Formula, Theory, Interface distance d_int [angstrom]
Pt(111)/SiO₂(110) (rutile type), r²SCAN+rVV10, 2.01
Pd(001)/rutile-type SnO₂(110), r²SCAN+rVV10, 1.53